First-principles data

With DFT (LDA), we obtain for BiAs2PS6 (Pm) (remark: doubtful) a reciprocal of the direction-averaged inverse hole effective mass of 1.277 m0. With DFT (r2SCAN), we obtain for RbHSe (P21/m) a reciprocal of the direction-averaged inverse hole effective mass of 0.959 m0. With mTASK, we obtain for Be2Si2P3As (C2) a reciprocal of the direction-averaged inverse hole effective mass of 0.292 m0. With DFT (PBEsol), we obtain for Zn4SbPN6 (Cm) a reciprocal of the direction-averaged inverse hole effective mass of 0.849 m0, a VRH shear modulus G of 77.91 GPa, a Hill Young's modulus EH of 201.7 GPa, a Poisson's ratio (Voigt–Reuss–Hill average) of 0.294 and a polycrystalline longitudinal sound velocity of 6.697 km s⁻¹. Calculations on LaSH (P-6m2) with DFT (PBEsol) yield a reciprocal of the direction-averaged inverse hole effective mass of 0.403 m0, a VRH shear modulus G of 54.44 GPa, a Hill Young's modulus EH of 135.0 GPa, an elastic stiffness coefficient c11 of 171.4 GPa and an elastic stiffness coefficient c12 of 61.66 GPa. With TM, we obtain for Rb4TeSe (P4/mmm) (remark: doubtful) a reciprocal of the direction-averaged inverse hole effective mass of 2.642 m0. With TASK, we obtain for Bi4P2Se3 (P-3m1) a reciprocal of the direction-averaged inverse hole effective mass of 0.285 m0. Calculations on MgCdZn2Se4 (Pmm2) with DFT (PBEsol) yield a reciprocal of the direction-averaged inverse hole effective mass of 0.288 m0, a VRH shear modulus G of 20.22 GPa, a Hill Young's modulus EH of 54.21 GPa, a Poisson's ratio (Voigt–Reuss–Hill average) of 0.341 and a polycrystalline longitudinal sound velocity of 4.125 km s⁻¹.